## the second transition state in the aqueous cleavage of the Si-C bond of Si(OSiH3)2(OH)-CH3 (a cluster model of a low-k organosilicate) by HF, 3 further explicit waters, etchant at 1 mol/L, associative path; at this point: Si-C breaks and H transfer
B3LYP-D4/C-PCM results
Si(central)–C(leaving) bond length: 2.060 Å
abs(ν_imag): 1239 cm-1